First-principles data

crystal & symmetry & theory & 3d-projected local density of states at the Fermi level per eV per calcium atom & 4s-projected local density of states at the Fermi level per eV per gallium atom & 4p-projected local density of states at the Fermi level per eV per gallium atom \\
\hline
Ca5Ga9 & Cmcm & r²SCAN & 0.19 & 0.026 & 0.19 \\